{"compound": "H interstitial in amorphous InGaZnO4", "system": "mean over O sites bonded to 2 Ga + 2 Zn", "method": "r²SCAN", "remark": "a learned potential made the glass; not checked against measurements", "energy relative to the average O site (charge +1) [eV]": 0.03}